First-principles data

At the RPBE level, ordered Mg-for-Si substitution (1 per 16 Si sites) in Si (Fd-3m) (neutral Si15Mg supercell, space group F-43m) shows an average lattice constant a (per host unit cell) of 5.563 Å.
According to r2SCAN meta-GGA, a Ga atom (bonded to 4 O; 2.76 Å from the defect) at an O vacancy holding one H (charge -1; as H on metal; the missing O was bonded to 1 In, 2 Ga and 1 Zn; nearest metals Zn at 1.8 Å, Ga at 2.2 Å, Ga at 2.4 Å, In at 2.5 Å and Ga at 2.9 Å) in InGaZnO4 in the amorphous state (remark: such values missed their lab check; a learned potential made the glass; it may ionize in a larger cell; metals trap two of the electrons, and in HSE06 such forms are almost never as stable as charge +1; includes a lasting rearrangement of the glass) has a ⁷¹Ga QCC (C_Q) of 14.3 MHz and a quadrupolar asymmetry parameter ηQ of 0.15.